Simulation summary

Q: What does r²SCAN give for rhombohedral HgIn₄As₄Se in No. 160 (+0.75% shear, axes [0001] and [11̄00])?
A: The elastic strain energy is 0.110 meV/atom and the shear stress τ is 0.165 GPa.

Q: What does r2SCAN+rVV10 give for tetragonal K₂CaTa₂O₇ in No. 139 (remark: doubtful: it includes the strain energy of another functional's geometry)?
A: The enthalpy of formation is -3.04 eV per atom.

Q: What does MACE-MPA-0 (machine-learned potential) give for Y3Co7Cu2 in R-3m?
A: The lowest zone-center optical phonon frequency (negative if imaginary) is 60.82 cm⁻¹.

Q: What does evGW0@r2SCAN give for YMoN3 in Ama2?
A: The theoretical minimum direct band gap is 2.466 eV and the median energy of optical excitations is 6.280 eV.